First-principles data

Cu2 Nb1 Rh2 W1 [Imm2]; GGA-PBEsol; min. optical phonon freq. at Γ (imag. as negative): -70.18 cm^-1